First-principles data

Compound	Space group	Case	Theory	Remark	Result
cubic O3Y2	Ia-3, cubic	O_i defect, charge state 0	r2SCAN	such values missed their lab check	O 1s binding energy shift relative to defect-free bulk in the initial-state approximation (single atom 3.1 Å from the defect centre) -0.03 eV; O 1s binding energy shift relative to defect-free bulk in the initial-state approximation (single atom 3.3 Å from the defect centre) 0.02 eV; initial-state O 1s core-level binding-energy shift relative to the perfect crystal (single atom 3.4 Å from the defect center, lower value of the 2 inequivalent sites at that distance) -0.02 eV; initial-state O 1s core-level shift (CLS, binding-energy scale) from pristine bulk for one atom in the shell 3.4 Å from the defect center, higher in value of the shell's 2 site classes 0.14 eV; O 1s binding energy shift relative to defect-free bulk in the initial-state approximation (single atom 4.3 Å from the defect centre) 0.15 eV
interstitial H in amorphous In-Zn oxide (In:Zn = 1:3)	-	153-atom sample no. 4, Fermi level at the conduction band minimum, against ½H2	DD-PBE0	a learned potential made the glass; not checked against measurements; includes a lasting rearrangement of the glass	lowest formation energy over all sites for a hydroxyl next to two trapped electrons at charge -1 0.72 eV
amorphous In-Zn oxide (In:Zn = 1:2)	-	In atom (with a share of the trapped electrons; neighbours O at 2.09, 2.10, 2.17, 2.21 and 2.63 Å; nearest metal In at 2.96 Å; 2.31 Å from the defect) at an O vacancy holding one H (charge -1; as H on metal; the missing O was bonded to 4 In; nearest metals In at 1.9 Å, In at 2.2 Å, In at 2.3 Å, In at 2.7 Å and Zn at 2.9 Å)	LAK on r2SCAN geometries	such values missed their lab check, which had only other elements; a learned potential made the glass; it may ionize in a larger cell; metals trap two of the electrons, and in HSE06 such forms are almost never as stable as charge +1; the sign means little, as η is near 1	¹¹⁵In quadrupolar coupling constant C_Q -255 MHz; asymmetry parameter of the nuclear quadrupole interaction 0.98
isolated system of one neutral bromine atom and one neutral technetium atom	-	lowest state identified, spin-unrestricted SCF	scalar-relativistic CCSD(T)	unlike r2SCAN's	twice the total spin projection (2S_z) at 1.5 Å 0.00